Computed values

cubic Cu (space group Fm-3m, No. 225), pair of substitutional chlorine (replacing copper) and interstitial hydrogen atoms, 108-site supercell, 3.11 Å apart, sharing 3 host neighbours, H beside 6 Cu
functional: RPBE on rescaled r2SCAN geometries
remark: not checked against measurements
binding energy (positive if they attract): 0.058 eV